Task: estimate the r²SCAN+rVV10 result for MgSrRaP2 (No. 36).
Answer: net spin moment 0.00 μB/atom

Q: What does r²SCAN give for Ti5ON4 (No. 87)?
A: The net spin moment is 0.00 μB/atom.

Task: estimate the r²SCAN result for TaNiO4 (No. 13) (remark: the magnetic order is undecided).
Answer: net spin moment 0.17 μB/atom

Q: What does r²SCAN give for Al2ScGe (No. 139)?
A: The net spin moment is 0.00 μB/atom.

Task: estimate the r²SCAN+rVV10 result for Ge3SiTe4 (R3m).
Answer: net spin moment 0.00 μB/atom

Task: estimate the r²SCAN+U result for CrYGeO5 (No. 55).
Answer: net spin moment 0.00 μB/atom

Task: estimate the r²SCAN result for ordered Cs2K0.5Li0.5GaF6 (No. 166).
Answer: net spin moment 0.00 μB/atom

Q: What does HSE give for MoSc3N4 (No. 13)?
A: The net spin moment is 0.00 μB/atom.

Q: What does r²SCAN give for In8CoY2 (No. 123) (remark: the magnetic order is undecided)?
A: The net spin moment is 0.00 μB/atom.

Q: What does r²SCAN give for ordered BeSe0.5S0.5 (No. 115)?
A: The net spin moment is 0.00 μB/atom.

Task: estimate the HSE06+D3 result for Na3P (No. 194).
Answer: net spin moment 0.00 μB/atom

Q: What does r²SCAN+rVV10 give for IrTa8 (No. 139)?
A: The net spin moment is 0.00 μB/atom.